Computed values

[DFT (r2SCAN)] F-43m SiGe containing 7.3×10²⁰ cm⁻³ of Be_Ge defects (3.12% of Ge sites), atomically ordered alloy, neutral dopants on a regular lattice, r2SCAN cell of the dopant-free crystal, SOC off (remark: the same calculation in HSE06 missed its lab check): optical effective mass (undoped host with as many holes in rigid bands) = 0.347 m_e, unscreened plasma energy (undoped host with as many holes in rigid bands) = 2.41 eV
[HSE06 on r2SCAN geometries] Si-doped GaP (F-43m, 6.25% of P sites substituted, 1.5×10²¹ cm⁻³), neutral dopants arranged periodically, fixed undoped r2SCAN cell, without spin-orbit interaction (remark: this method missed its lab check): optical effective mass (undoped host with as many holes in rigid bands) = 0.475 m_e, unscreened plasma energy (undoped host with as many holes in rigid bands) = 2.12 eV
[TASK on r2SCAN geometries] F-43m SiGe containing 7.3×10²⁰ cm⁻³ of Be_Si defects (3.12% of Si sites), atomically ordered alloy, neutral dopants on a regular lattice, r2SCAN cell of the dopant-free crystal, SOC off (remark: the same calculation in HSE06 missed its lab check): optical effective mass (undoped host with as many holes in rigid bands) = 0.321 m_e, unscreened plasma energy (undoped host with as many holes in rigid bands) = 2.51 eV
[LAK on r2SCAN geometries] GaP (F-43m) with Si on 1.56% of the Ga sites (3.9×10²⁰ cm⁻³), periodic array of neutral dopants, at the undoped r2SCAN lattice, no spin-orbit coupling (remark: the same calculation in HSE06 missed its lab check; the sampled k-points may miss some valleys): optical effective mass (undoped host with as many electrons in jellium) = 0.401 m_e, unscreened plasma energy (undoped host with as many electrons in jellium) = 1.15 eV
[DFT (r2SCAN)] Si3Ge (P-4m2) with Sb on 1.56% of the Ge sites (1.9×10²⁰ cm⁻³), ordered alloy, periodic array of neutral dopants, at the undoped r2SCAN lattice, no spin-orbit coupling (remark: the same calculation in HSE06 missed its lab check): optical effective mass (undoped host with as many electrons in rigid bands) = 0.450 m_e, unscreened plasma energy (undoped host with as many electrons in rigid bands) = 0.759 eV